Q: What does RPBE on rescaled r²SCAN geometries give for a freestanding (111) thin film (t = 0.43 nm) of AlIr (space group Pm-3m, no. 221) (5 atomic layers, both faces Al-terminated) (remark: this method missed its lab check on elements' work functions)?
A: The work function is 4.49 eV.

Q: What does rev-vdW-DF2 give for NH adsorbed on Al/Ni-terminated NiAl(110) (0.94 nm² cell) (remark: lies above a mixture of thinner and denser layers in rev-vdW-DF2)?
A: The work function (4.3 per nm²) is 3.96 eV and the mean Bader charge per adsorbate (4.3 per nm²) is -1.39 e.

Task: estimate the rev-vdW-DF2 result for an adlayer of C2H4 on Si-terminated IrSi(011) (axes b < a < c) (1.57 nm² cell) (remark: lies above a mixture of thinner and denser layers in rev-vdW-DF2).
Answer: work function (1.9 per nm²) 4.55 eV, mean Bader charge per adsorbate (1.9 per nm²) -0.73 e, work function (2.5 per nm²) 4.46 eV, mean Bader charge per adsorbate (2.5 per nm²) -0.74 e, work function (3.8 per nm²) 4.29 eV and mean Bader charge per adsorbate (3.8 per nm²) -0.73 e

Q: What does rev-vdW-DF2//r²SCAN+rVV10 give for initially bare Al(110), after adsorbing 26.7 O per nm² (0.90 nm² cell) (remark: a rebuilt layer, which a real surface needn't reach; r2SCAN+rVV10 missed its lab check on level shifts)?
A: The work function is 4.79 eV and the change in work function from the unmodified surface is 0.53 eV.

Task: estimate the PBEsol on rescaled r²SCAN geometries result for a freestanding (001) thin film (t = 1.07 nm) of TiSi₂ (space group Fddd, no. 70) (with a the shortest axis and c the longest, 5 atomic layers, with 5.1 F atoms/nm² adsorbed in an ordered layer on the top face) (remark: this method missed its lab check on elements' work functions).
Answer: work function (mean of the top and bottom faces) 4.71 eV

Q: What does rev-vdW-DF2 give for δ-Ni₂Si(100) slab (cell axes b < a < c) with Ni termination and a SiCl adsorbate layer (1.05 nm² cell) (remark: lies above a mixture of thinner and denser layers in rev-vdW-DF2)?
A: The work function (2.9 per nm²) is 5.47 eV, the mean Bader charge per adsorbate (2.9 per nm²) is 0.22 e, the work function (3.8 per nm²) is 5.46 eV and the mean Bader charge per adsorbate (3.8 per nm²) is 0.27 e.

Q: What does RPBE on rescaled r²SCAN geometries give for a suspended 0.78 nm diameter [100]-oriented nanowire of NbP (space group I4₁md, no. 109) (10 atoms per repeat, as Nb5P5) (remark: this method missed its lab check on elements' work functions)?
A: The work function is 4.08 eV.

Task: estimate the r2SCAN result for a free-standing 0.77 nm thick (100) film of NiSi (space group Pnma) (12 atomic layers, both faces Si-terminated and cut 0.87 Å above the next Ni layer, with 5.4 O atoms/nm² adsorbed in an ordered layer on the top face) (remark: this method missed its lab check on elements' work functions).
Answer: work function (mean of the top and bottom faces) 5.48 eV

Q: What does r²SCAN+rVV10 give for In single atom on freestanding graphene with a one-hexagon pore whose 6 edge atoms are singly passivated by F (where it lands, in a periodic sheet of 72 atoms)?
A: The work function (on the atom's side) is 3.21 eV.

Q: What does rev-vdW-DF2 give for acac-covered Mo(321) (1.67 nm² cell, acac: acetylacetonate)?
A: The work function (2.4 per nm²) is 3.15 eV, the mean Bader charge per adsorbate (2.4 per nm²) is -1.34 e, the work function (3.0 per nm²) is 3.11 eV, the mean Bader charge per adsorbate (3.0 per nm²) is -1.40 e, the work function (3.6 per nm²) is 2.48 eV and the mean Bader charge per adsorbate (3.6 per nm²) is -1.39 e.

Task: estimate the r2SCAN result for a free-standing 3.11 nm thick (110) film of CuAl2 (space group I4/mcm) (29 atomic layers, both faces Al-terminated and cut 1.35 Å above the next Al layer) (remark: this method missed its lab check on elements' work functions).
Answer: work function 4.50 eV

Task: estimate the rev-vdW-DF2 result for an atomic C adlayer on the Mo/Si-terminated (110) surface of tetragonal MoSi₂ (1.25 nm² cell) (remark: the surface itself rearranges; lies above a mixture of thinner and denser layers in rev-vdW-DF2; may be far too high, as forms that rebuild the surface were set aside).
Answer: work function (8.0 per nm²) 5.13 eV and mean Bader charge per adsorbate (8.0 per nm²) -1.97 e

Task: estimate the rev-vdW-DF2 result for Me-amd/RhAl(110) (Al/Rh-terminated) (1.77 nm² cell, Me-amd: N,N'-dimethylacetamidinate) (remark: a forced packing, past saturation).
Answer: work function (4.5 per nm²) 2.68 eV and mean Bader charge per adsorbate (4.5 per nm²) -0.77 e

Task: estimate the r2SCAN result for a suspended 0.43 nm diameter [111]-oriented nanowire of Rh (space group Fm-3m, no. 225) (7 atoms per repeat) (remark: this method missed its lab check on elements' work functions; magnetic here, unlike the bulk, perhaps spuriously).
Answer: work function 4.21 eV

Task: estimate the r²SCAN+rVV10 result for pseudomorphic Re/Ta(100) (1 monolayer).
Answer: work function 4.14 eV, shortest distance from the first layer to substrate Ta 2.63 Å, Bader charge per atom of the first layer -0.95 e, magnitude of the top layer's Hirshfeld spin moment per atom 0.00 μB and top layer's d-band centre relative to the Fermi level -0.25 eV

Task: estimate the r²SCAN+rVV10 result for pseudomorphic Zn on Ag(110) (1 monolayer).
Answer: work function 4.22 eV, shortest distance from the first layer to substrate Ag 2.63 Å, Bader charge per atom of the first layer 0.21 e and magnitude of the top layer's Hirshfeld spin moment per atom 0.00 μB

Task: estimate the r²SCAN+rVV10 result for bare Cu(111) following fluorine adsorption, 18.2 × 10¹⁴ cm⁻² F added (0.66 nm² cell) (remark: a rebuilt layer, which a real surface needn't reach; this method missed its lab check on level shifts).
Answer: work function 6.46 eV and change in work function from the unmodified surface 1.51 eV

Q: What does RPBE//r²SCAN+rVV10 give for bare Ir(111) following hydrogen adsorption, 1.3 × 10¹⁴ cm⁻² H added (0.76 nm² cell) (remark: r2SCAN+rVV10 missed its lab check on level shifts)?
A: The work function is 5.34 eV and the change in work function from the unmodified surface is -0.02 eV.

Q: What does r²SCAN+rVV10 give for Pt(111) with an adatom (1.67 nm² cell) (remark: r2SCAN+rVV10's magnetism here may be an artefact)?
A: The work function is 5.66 eV.

Task: estimate the rev-vdW-DF2 result for adsorbed layer of Zn atoms on Co(0001) (0.85 nm² cell) (remark: lies above a mixture of thinner and denser layers in rev-vdW-DF2).
Answer: work function (4.7 per nm²) 4.53 eV, mean Bader charge per adsorbate (4.7 per nm²) 0.10 e, work function (7.1 per nm²) 4.53 eV, mean Bader charge per adsorbate (7.1 per nm²) 0.08 e, work function (9.4 per nm²) 4.57 eV and mean Bader charge per adsorbate (9.4 per nm²) 0.07 e

Task: estimate the r²SCAN+rVV10 result for a pseudomorphic Ta overlayer on bare WC(0001)-W (1 monolayer).
Answer: work function 4.98 eV, shortest distance from the first layer to substrate W 2.75 Å, Bader charge per atom of the first layer 0.14 e, magnitude of the top layer's Hirshfeld spin moment per atom 0.00 μB and top layer's d-band centre relative to the Fermi level 1.09 eV

Task: estimate the rev-vdW-DF2 result for atomic I overlayer on the Co-Si co-terminated (100) face of CoSi (1.17 nm² cell) (remark: at best metastable in rev-vdW-DF2).
Answer: work function (7.7 per nm²) 5.07 eV and mean Bader charge per adsorbate (7.7 per nm²) -0.21 e

Task: estimate the r²SCAN+rVV10 result for pseudomorphic Mo on W(110) (2 monolayers).
Answer: work function 4.67 eV, shortest distance from the first layer to substrate W 2.74 Å, Bader charge per atom of the first layer 0.11 e, magnitude of the top layer's Hirshfeld spin moment per atom 0.00 μB and top layer's d-band centre relative to the Fermi level -0.19 eV

Q: What does RPBE on rescaled r²SCAN geometries give for a freestanding (10-10) thin film (t = 0.76 nm) of WC (space group P-6m2, no. 187) (6 atomic layers, unlike faces with the top one C-terminated) (remark: this method missed its lab check on elements' work functions)?
A: The work function (mean of the top and bottom faces) is 5.15 eV.

Task: estimate the r²SCAN+rVV10 result for single Sr atom on a freestanding 1L graphene sheet with no defects (where it lands, in a periodic sheet of 72 atoms).
Answer: work function (on the atom's side) 3.22 eV

Q: What does r2SCAN give for a freestanding (111) thin film (t = 1.89 nm) of ScAl₃ (space group Pm-3m, no. 221) (8 atomic layers) (remark: this method missed its lab check on elements' work functions)?
A: The work function is 4.38 eV.

Q: What does RPBE//r²SCAN+rVV10 give for bare W(110) following hydrogen adsorption, 7.1 × 10¹⁴ cm⁻² H added (0.85 nm² cell) (remark: r2SCAN+rVV10 missed its lab check on level shifts)?
A: The work function is 4.48 eV and the change in work function from the unmodified surface is -0.16 eV.

Q: What does r²SCAN+rVV10 give for pseudomorphic V/Pt(111) (1 monolayer) (remark: the slab's magnetism may be an artefact)?
A: The work function is 4.42 eV, the shortest distance from the first layer to substrate Pt is 2.58 Å, the Bader charge per atom of the first layer is 0.52 e, the magnitude of the top layer's Hirshfeld spin moment per atom is 1.47 μB and the top layer's d-band centre relative to the Fermi level is 0.32 eV.

Task: estimate the r²SCAN+rVV10 result for initially bare TiN(100), after adsorbing 2.8 Cl per nm² (0.71 nm² cell).
Answer: work function 5.19 eV and change in work function from the unmodified surface 2.39 eV

Q: What does rev-vdW-DF2 give for NH adsorbed on Ru/Si-terminated CsCl-type RuSi(110) (0.97 nm² cell)?
A: The work function (1.0 per nm²) is 4.83 eV, the mean Bader charge per adsorbate (1.0 per nm²) is -1.09 e, the work function (4.1 per nm²) is 3.99 eV and the mean Bader charge per adsorbate (4.1 per nm²) is -1.12 e.

Task: estimate the r²SCAN+rVV10 result for pseudomorphic Co on Au(111) (3 monolayers).
Answer: work function 4.13 eV, shortest distance from the first layer to substrate Au 2.67 Å, Bader charge per atom of the first layer 0.25 e, magnitude of the top layer's Hirshfeld spin moment per atom 2.08 μB and top layer's d-band centre relative to the Fermi level -1.84 eV

Task: estimate the rev-vdW-DF2 result for N(CH₃)₂ adlayer on Si-terminated Mo₅Si₃(110) (1.01 nm² cell).
Answer: work function (4.0 per nm²) 3.56 eV, mean Bader charge per adsorbate (4.0 per nm²) -0.61 e, work function (5.0 per nm²) 3.37 eV, mean Bader charge per adsorbate (5.0 per nm²) -0.63 e, work function (6.0 per nm²) 3.42 eV and mean Bader charge per adsorbate (6.0 per nm²) -0.61 e